| crystal | symmetry | method | volume [Å³/atom] |
|---|---|---|---|
| HfTa2S4Se2 | P-3m1 | r2SCAN+rVV10 | 21.3 |